DFT results

Compound & Symmetry & expt. & Method & Formation energy [eV per atom] \\
\hline
PdP$_2$O$_6$ & Pmna & - & DFT-r2SCAN & -1.9 \\
Sn$_2$O$_3$ & R$\bar{3}$ & - & r²SCAN+rVV10 & -1.7 \\
BaSrZnWO$_6$ & F$\bar{4}$3m & - & DFT-r2SCAN & -2.7 \\
Ga2Se3 & I41md & Ga2Se3 (phase not stated): formation enthalpy = -406 kJ/mol (298 K, emf cell) & r²SCAN+rVV10 & -0.7 \\
CaBe2P2 & P-3m1 & - & DFT-r2SCAN & -0.9 \\
Ba$_3$SrSn$_2$O$_6$ & P$\bar{3}$m1 & - & DFT-r2SCAN & -2.5 \\
Cu$_3$MoO$_3$F$_3$ & R3 & - & DFT-r2SCAN & -1.6 \\
Cu2HgSiTe3Se & Cm & - & r²SCAN+rVV10 & -0.2 \\